Within PBEsol, orthorhombic PbSnSTe(100) surface [Pmmn, No. 59] (8.7 Å thick layer) is found to have an electron affinity of 3.85 eV. Within HSE06@PBE, a (001)-cut slab of zirconium germanate (about 11 Å thick, with sulfur in place of the outermost oxygen) is found to have an electron affinity of 4.36 eV. Within r²SCAN+D3(BJ), cubic boron antimonide(110) surface [F-43m, No. 216] (3.7 Å thick layer) is found to have an electron affinity of 4.07 eV. A sheet of In2SeS [Pm] (1 layer) was studied in HSE06@PBE, where its electron affinity equals 4.13 eV. Within PBEsol, tetragonal niobium nitride(110) surface [I4₁md, No. 109] (6.1 Å thick layer) is found to have an electron affinity of 2.87 eV. In experiments on LiI (Fm-3m), the electron affinity is 1.4 eV. cubic lithium iodide(001) surface (5.9 Å thick layer) was studied in LDA, where its electron affinity equals 2.19 eV. monoclinic AlGa₃As₄(010) surface [Cm, No. 8] (4.0 Å thick layer) was studied in PBEsol, where its electron affinity equals 3.63 eV. Within r²SCAN+rVV10, a (001) film of AlN (about 10 Å thick, with In for the outermost Al) is found to have an electron affinity of 1.56 eV. A 2D sheet of β-gallium(II) sulfide [P6₃/mmc, No. 194] (2 monolayers) was studied in PBE+D3, where its electron affinity equals 3.78 eV. Experiment gives SiO2 (amorphous) an electron affinity of 0.9 eV (300 K, approximate). Within HSEsol, the (110) surface of SiO2 [C2221] (4.3 Å film) is found to have an electron affinity of 2.33 eV. As measured, BN (cubic, F-43m) has an electron affinity of -0.3 eV. Within RPBE, the (110) surface of BN [F-43m] (19.1 Å film) is found to have an electron affinity of 4.01 eV. A sheet of TiS3 was studied in LDA, where its electron affinity equals 5.38 eV. A 2D sheet of monoclinic Mo₂S₂SeTe [Pm, No. 6] (2 monolayers) was studied in r²SCAN+rVV10 (remark: doubtful), where its electron affinity equals 3.65 eV. In experiments on AlAs (zincblende, F-43m), the electron affinity is 3.5 eV (298 K). aluminum arsenide(110) surface (14.2 Å thick layer) was studied in SCAN, where its electron affinity equals 4.44 eV. A 2D sheet of rhombohedral Sb₂SeTe₂ [R3m, No. 160] (3 monolayers) was studied in PBE+D3(BJ) (remark: doubtful), where its electron affinity equals 5.11 eV. Within PBEsol, a 2D sheet of Si₂CO₂ is found to have an electron affinity of 4.52 eV. trigonal CdZnSeTe(11-20) surface [P3m1, No. 156] (8.5 Å thick layer) was studied in HSEsol, where its electron affinity equals 3.64 eV. A 2D sheet of monoclinic Ge₂Sb₄SeTe₇ [Cm, No. 8] (1-layer) was studied in HSE06@PBE (remark: doubtful), where its electron affinity equals 4.08 eV. Within r²SCAN+D3(BJ), a sheet of rhombohedral Bi2Se3 [R-3m] (1 layer) is found to have an electron affinity of 4.97 eV. Within PBE, a 2D sheet of W₆PS₅Se₆ (middle dopant pair) (remark: doubtful) is found to have an electron affinity of 4.98 eV. Within HSE06, orthorhombic In₂NAs(100) surface [Pmn2₁, No. 31] (7.8 Å thick layer) is found to have an electron affinity of 4.11 eV. Within HSE06, monoclinic HZO(010) surface [P2₁/m, No. 11] (7.1 Å thick layer) is found to have an electron affinity of 1.65 eV. Within r2SCAN, orthorhombic SnSi₃(001) surface [Cmcm, No. 63] (H-passivated thin film, t = 8.0 Å) is found to have an electron affinity of 3.43 eV. The (010) surface of SnGe [P21/m] (6.6 Å film, hydrogen-capped) was studied in LDA, where its electron affinity equals 3.86 eV.